Calculations on a Si atom (bonded to 1 O at 1.62 Å and 3 Si at 2.33 to 2.34 Å; bonded to the added O; 9.0 Å into the Si from the interface) at interstitial O (charge 0; 7.9 Å into the Si from the interface) in a stack of SiO<sub>2</sub>/Si(110) interface with HSE06 ΔSCF (remark: atoms' shifts narrowly missed their lab check; one small model of the interface; the frozen core made Si's shifts 12% too large in test molecules) yield a Si 2p core-level shift relative to the mean binding energy inside defect-free Si of 0.58 eV.
Calculations on an O atom (bonded to 4 In at 2.14 to 2.31 Å) in amorphous InGaO_x (In/Ga = 3/1) (defect-free, quenched sample 6) with LAK on r²SCAN geometries (remark: such values missed their lab check; a learned potential made the glass) yield a C_Q (e²qQ/h) of ¹⁷O of -2.90 MHz.
Calculations on a surface O atom (bonded to H and Hf, and to Hf of the adsorbate; donating an H bond to N; 0.1 Å above the adsorbate-free surface's top heavy atom) beside intact adsorbed Hf(NEt2)4 on hydroxylated monoclinic HfO2(-111), with 2.3 terminal OH and 2.3 bridging OH per nm² (coverage 0.57 per nm²) with r²SCAN+rVV10 (remark: at best metastable, as a reacted form is lower) yield an interatomic distance between bonded O and H atoms of 0.98 Å, an interatomic distance between bonded O and Hf atoms of 2.06 Å, a distance from surface O to the bonded Hf atom of the adsorbate of 2.30 Å and a length of the hydrogen bond donated to nitrogen, measured between H and the acceptor of 1.93 Å.
With r²SCAN+rVV10, we obtain for a surface Si atom (bonded to 3 Si, and to Zr of the adsorbate; 1.1 Å below the adsorbate-free surface's top heavy atom) beside reacted ZrCl4 (split into Cl3Zr (on Si) and Cl (on Si)) on Si(111)-2×2 with adatoms plus rest atoms, clean (coverage 0.65 per nm²) (remark: the real surface's full reconstruction is left out; other products may be lower) a length of the shortest silicon–silicon bond of 2.40 Å, a length of the longest silicon–silicon bond of 2.41 Å and a distance from surface Si to the bonded Zr atom of the adsorbate of 2.87 Å.
Calculations on an O atom (bonded to 3 Ga; 3.37 Å from the defect) at an O vacancy (charge +2; the missing O was bonded to 3 Ga; nearest metals Ga at 1.8 Å, Ga at 2.0 Å, Ga at 2.4 Å, Ga at 3.2 Å and Ga at 3.2 Å) in amorphous GaZnO_x (Ga/Zn = 5/1) with HSE06 on r²SCAN geometries (remark: such values missed their lab check; a learned potential made the glass) yield a C_Q (e²qQ/h) of ¹⁷O of 6.43 MHz.
With r²SCAN ΔSCF on r²SCAN+rVV10 geometries, we obtain for a C atom (in C2H6Al; bonded to 3 H and Al; C-Al 1.95 Å) of the adsorbed product of the step AlMe3 → AlMe2* + Me* on bare (110)-oriented surface of rutile-structured TiO<sub>2</sub> (coverage 0.87 per nm²) (remark: its lab check passed, but had no case like this; the product may have lower forms) a C 1s core ionization energy (relative to the vacuum level of the surface with no adsorbate, calibrated using one experimental peak) of 288.42 eV.
Calculations on a free-standing 1.29 nm thick (001) film of Pt2Si [I4/mmm] (9 atomic layers, both faces Si-terminated, 300 K, current along [010]) with PBEsol + non-self-consistent spin-orbit coupling on rescaled r²SCAN geometries (remark: not checked against measurements) yield a ballistic Landauer conductance per width of 6.62 G₀/nm, a Sharvin conductance per unit cross section G<sub>Sh</sub>/A of 0.399 ×10¹⁵ S/m², a per-area ballistic conductance ratio (G/A)/(G/A)_bulk of 0.830 and a (σ/τ)/(σ/τ)_bulk at equal constant τ of 0.486.
With DFT-PBEsol, we obtain for a single adatom of Co on Ta(110) with one quarter of its top-layer sites taken by Mg (remark: the same calculation in r2SCAN+rVV10 missed its lab check on metal adatoms; functionals disagree on its spin; the added element's arrangement is assumed) an energy change on adsorbing an isolated atom on the surface (negative if bound) of -5.681 eV.
Calculations on an O vacancy with 2 N in place of 2 O beside it near the interface of amorphous SiO2 on β-Ga2O3(-201) (1.0 Å into the β-Ga2O3 from interface 1) with DFT-HSE06 (remark: one site in one model) yield a spin-only total magnetic moment of the supercell, charge state -1 of 1 μ_B and a Hirshfeld spin on the main spin-bearing atom, Ga, q = -1 of 0.26 μ_B.
With harmonic transition-state theory on optB88-vdW//rev-vdW-DF2, we obtain for the reaction Si2H6* + Br* → SiH3SiH2* + HBr* on Si-terminated tetragonal MoSi2(112) precovered with 6.5 Br per nm² (1.24 nm² cell) (remark: the same calculation in rev-vdW-DF2 missed its lab check on clean surfaces' barriers; the surface itself rearranges; the layer has a lower arrangement that the search missed; the barrier may be too high, as the path starts above the reactants' lowest state; the layer rearranges into a higher form than its reference, and a lower one may exist) a log₁₀(k<sub>1</sub>/s⁻¹), forward step, per site with θ = 1 for each adsorbed reactant, T = 200 °C of -12.0, a log₁₀(k<sub>1</sub>/s⁻¹), forward step, per site with θ = 1 for each adsorbed reactant, T = 300 °C of -7.8 and a log₁₀(k<sub>1</sub>/s⁻¹), forward step, per site with θ = 1 for each adsorbed reactant, T = 400 °C of -4.9.
Calculations on a Ga atom (bonded to 4 O and 1 H; to 4 O without the defect; 1.81 Å from the defect) at an O vacancy holding one H (charge +1; as H on metal; the missing O was bonded to 3 Ga; nearest metals Ga at 1.8 Å, Ga at 1.9 Å, Ga at 2.8 Å, Ga at 3.5 Å and Ga at 3.7 Å) in amorphous GaZnO_x (Ga/Zn = 2/1) with DFT-r2SCAN (remark: not checked against measurements; a learned potential made the glass; includes a lasting rearrangement of the glass; without the cell's charged background, about 0.2 eV higher per unit of positive charge; with the core hole its sign may differ) yield a Ga 1s XPS binding energy shift (initial-state approximation) referenced to the mean of all Ga sites in the defect-free film of 0.57 eV and a Ga 1s binding energy shift in the initial-state approximation, relative to the same atom without the defect of 0.44 eV.
With ωB97M-V//ωB97X-D3(BJ), we obtain for the gas-phase oxidative addition Rh(C2H4)Cp + GeH4 → RhH(C2H4)(GeH3)Cp (remark: this method missed its lab check on transition metals' reaction enthalpies) a molar reaction enthalpy Δ<sub>r</sub>H at T = 298 K of -161.3 kJ mol⁻¹, a Gibbs free energy of reaction at 100 °C and 1 bar of -106.2 kJ mol⁻¹, a Gibbs free energy of reaction at 200 °C and 1 bar of -91.2 kJ mol⁻¹, a Gibbs free energy of reaction at 300 °C and 1 bar of -76.3 kJ mol⁻¹ and a Gibbs free energy of reaction at 400 °C and 1 bar of -61.5 kJ mol⁻¹.
Calculations on AlN:Ca,Hf (8.33 and 8.33 cat%, respectively), layered hexagonal structure with the layers fixed flat (clamped to the wurtzite phase's (0001) plane at +1% biaxial strain, one quasi-random Al40Ca4Hf4N48 cell) with DFT (LDA) (remark: not checked against measurements) yield a relative energy with respect to the wurtzite film of 257.7 meV per formula unit.
Calculations on S-doped GaAlAs<sub>2</sub> (P-4m2, 1.4×10²¹ cm⁻³, 6.25% of As sites substituted) (ordered alloy, periodic array of neutral dopants, at the undoped r2SCAN lattice, no spin-orbit coupling) with DFT-r2SCAN (remark: not checked against measurements) yield an Ω<sub>cell</sub> × rms electron–dopant matrix element M<sub>kk</sub>′ for k and k′ 1.11 Å⁻¹ apart at 0.00 eV from the band edge of 55 eV Å³.
With LAK on r²SCAN geometries, we obtain for a Ga atom (with a share of the trapped electrons; neighbours O at 1.88, 1.89 and 1.95 Å; nearest metal Ga at 2.41 Å; 2.83 Å from the defect) at interstitial H (charge -1; as a hydroxyl; nearest metals Ga at 2.4 Å, Ga at 2.6 Å, Ga at 2.8 Å, Ga at 2.8 Å and Ga at 2.9 Å) in amorphous Ga<sub>2</sub>O<sub>3</sub> (remark: such values missed their lab check; a learned potential made the glass; metals trap two of the electrons) a quadrupole interaction constant C_Q of the ⁷¹Ga nucleus of 22.9 MHz and an electric field gradient asymmetry parameter of 0.84.
With harmonic transition-state theory on r²SCAN+rVV10//rev-vdW-DF2, we obtain for the CH<sub>2</sub>C(CH<sub>2</sub>)NC(CH<sub>2</sub>)N* → CH<sub>2</sub>C(CH<sub>2</sub>)N* + CH<sub>2</sub>CN* step on the Ni/Si-terminated NiSi(010) slab (bulk axes ordered b < a < c) (remark: the same calculation in rev-vdW-DF2 missed its lab check on barriers; the barrier may be too low, as DFT didn't follow the whole path) a log10(k<sub>rev</sub>/s⁻¹) at 300 °C, per site at unit coverages of 4.3.